Crystal; Space group; System; Method; Result
LiBC4N4; P-43m; Zn substituting for B, 1 in 4; r2SCAN+rVV10; "computed largest spacing between adjacent energy levels near the Fermi level 6.282 eV; computed energy gap between occupied and unoccupied states 0.000 eV"
Si3Ge2Sn; Pm; neutral germanium vacancy (next to 1 Si and 3 Sn), 24-atom cell; HSE06; computed energy gap between occupied and unoccupied states 0.000 eV